[r²SCAN] lead(II) chromate [#88]: average electron effective mass = 1.13 m0
[PBEsol] ordered Cd0.75Hg0.25S [#38]: average electron effective mass = 0.07 m0
[PBEsol] RbCdSbBr2Cl4 [#5] (remark: doubtful): average electron effective mass = 1.19 m0
[HSE12] Mg3HfTiMnN6 [#5] (remark: doubtful): average electron effective mass = 0.44 m0
[r2SCAN+rVV10] Ge2ZnO2Br2 [#2]: average electron effective mass = 0.45 m0
[rVV10] HfSSe [#12], 2D sheet, 2 layers thick: average electron effective mass = 0.36 m0
[r²SCAN] InGaV2O8 [P2]: average electron effective mass = 2.20 m0
[HSEsol] Sb6Se2Te7 [#8]: average electron effective mass = 0.12 m0
[optB86b-vdW] Y2CI2 [P-3m1]: average electron effective mass = 0.42 m0
[HISS] SrCa5Se6 [#12] (remark: doubtful): average electron effective mass = 0.37 m0
[PBEsol] strontium zincate [#63]: average electron effective mass = 0.31 m0
[EV93] AgAu3Al4S2Te6 [#1]: average electron effective mass = 0.39 m0
[r²SCAN] ordered Ba0.75Sr0.25O2 [#69] (remark: doubtful): average electron effective mass = 0.75 m0
[BEEF-vdW] Ca6SnSiNF [#216] (remark: doubtful: the gap is so narrow that the bands may be inverted): average electron effective mass = 0.06 m0
[HSE06+D3] MgVI4 [#10], 2D sheet, 1L: average electron effective mass = 0.34 m0
[r2SCAN+D3(BJ)] K4ThO4 [#12]: average electron effective mass = 0.74 m0